First-principles data

ScMo<sub>2</sub>AlIn<sub>3</sub> [Cm] / PET-OMat-S (machine-learned potential) / volume: 20 Å³/atom
GaAlBSb<sub>3</sub> [Cm] / r²SCAN / bulk modulus: 65 GPa
SnGeSi<sub>4</sub>N<sub>8</sub> [Pm], +0.5% [100] uniaxial strain / PBEsol / volume: 12 Å³/atom
scheelite-type YVO<sub>4</sub>, -3% [001] uniaxial strain / TM (remark: doubtful) / mean electron mass: 3.22 m_e
Zr<sub>2</sub>I<sub>5</sub>Cl [Amm2] / HSE06+D3(BJ) (remark: doubtful: this method may have relaxed the cell to another structure than the given one) / computed smallest direct gap: 0.781 eV / hole mass (harmonic mean over directions): 0.260 m_e
PtCo<sub>3</sub>B<sub>2</sub> [Fmm2] / r²SCAN / density: 11.25 g/cm³ / mean distance to the nearest neighbour: 2.164 Å / lattice constant a: 4.385 Å / lattice constant b: 7.179 Å / lattice constant c: 7.380 Å / mean distance from the Pt site to its 15 nearest neighbours: 2.559 Å
Pd<sub>9</sub>AuSn<sub>2</sub> [P4/mmm] / PET-OMat-S (machine-learned potential) / energy of formation: -0.4 eV/atom
VTi<sub>5</sub>Al<sub>2</sub> [R-3m] / HISS / computed band gap: 0.0 eV
Ti<sub>3</sub>AuIn<sub>2</sub> [P4/mmm], constrained to the Sc<sub>3</sub>AuIn<sub>2</sub> lattice / PBEsol / elastic constant C44: 45.05 GPa / largest spin moment on one atom: 0.393 μB
Ba<sub>2</sub>IrScO<sub>6</sub> [I4/mmm] / HSE06 / largest spin moment on one atom: 1.215 μB
MgCu2-type PuNi<sub>2</sub> / HSE06 / computed band gap: 0.0 eV
Ni<sub>2</sub>CoAl<sub>4</sub> [P4/mmm] / r²SCAN / elastic constant C13: 98.74 GPa / elastic constant C33: 254.9 GPa / elastic constant C44: 97.07 GPa / largest spin moment on one atom: 1.232 μB / Poisson's ratio (Hill average): 0.245 / longitudinal speed of sound in a polycrystal: 7.192 km/s